Calculated properties

r2SCAN+rVV10 predicts that Fd-3m ZnGa2O4(110) on Fm-3m Ni(110) (remark: an idealized interface; this method failed its lab check) has a reciprocal of the relaxed-ion interface capacitance per unit area of -1.0 m²/F and a relaxed-ion EOT penalty of -0.4 angstrom.
r2SCAN+rVV10 predicts that cubic SrTiO3(110) (distorted by relaxation) on top of rutile RuO2(100) (remark: it rests on a soft mode; an idealized interface; this method failed its lab check) has a reciprocal of the relaxed-ion interface capacitance per unit area of 1.0 m²/F and a relaxed-ion EOT penalty of 0.4 angstrom.
r2SCAN+rVV10 predicts that hexagonal BN(0001) on top of fcc Ni(111) (remark: an idealized interface; this method failed its lab check) has a reciprocal of the relaxed-ion interface capacitance per unit area of -6.2 m²/F and a relaxed-ion EOT penalty of -2.1 angstrom.
r2SCAN+rVV10 predicts that F-43m BN(110) on Fm-3m Al(110) (remark: an idealized interface; this method failed its lab check) has a reciprocal of the relaxed-ion interface capacitance per unit area of -2.2 m²/F and a relaxed-ion EOT penalty of -0.8 angstrom.
r2SCAN+rVV10 gives orthorhombic LaScO3(001) on top of fcc Ni(110) (remark: an idealized interface; this method failed its lab check) a reciprocal of the relaxed-ion interface capacitance per unit area of -0.1 m²/F and a relaxed-ion EOT penalty of 0.0 angstrom.
r2SCAN+rVV10 predicts that cubic SrF2(111) on top of cubic VN(100) (remark: an idealized interface; this method failed its lab check) has a reciprocal of the relaxed-ion interface capacitance per unit area of 0.1 m²/F and a relaxed-ion EOT penalty of 0.0 angstrom.
r2SCAN+rVV10 predicts that Pnma CaZrO3(010) on P-6m2 WN(10-12) (remark: it rests on a soft mode; an idealized interface; this method failed its lab check) has a reciprocal of the relaxed-ion interface capacitance per unit area of -0.4 m²/F and a relaxed-ion EOT penalty of -0.1 angstrom.
r2SCAN+rVV10 predicts that orthorhombic LaScO3(001) on top of fcc Au(110) (remark: an idealized interface; this method failed its lab check) has a reciprocal of the relaxed-ion interface capacitance per unit area of 0.9 m²/F and a relaxed-ion EOT penalty of 0.3 angstrom.
r2SCAN+rVV10 predicts that Pnma CaZrO3(010) on P63mc MoN(10-10) (remark: it rests on a soft mode; an idealized interface; this method failed its lab check) has a reciprocal of the relaxed-ion interface capacitance per unit area of 1.4 m²/F and a relaxed-ion EOT penalty of 0.5 angstrom.
r2SCAN+rVV10 predicts that cubic HfO2(110) on top of fcc Ni(110) (remark: it rests on a soft mode; an idealized interface; this method failed its lab check) has a reciprocal of the relaxed-ion interface capacitance per unit area of 1.3 m²/F and a relaxed-ion EOT penalty of 0.4 angstrom.
r2SCAN+rVV10 gives perovskite LaLuO3(100) on top of cubic FeCo(110) (remark: an idealized interface; this method failed its lab check) a reciprocal of the relaxed-ion interface capacitance per unit area of -1.5 m²/F and a relaxed-ion EOT penalty of -0.5 angstrom.
r2SCAN+rVV10 predicts that cubic LaAlO3(110) on top of bcc Ta(110) (remark: an idealized interface; this method failed its lab check) has a reciprocal of the relaxed-ion interface capacitance per unit area of 0.0 m²/F and a relaxed-ion EOT penalty of 0.0 angstrom.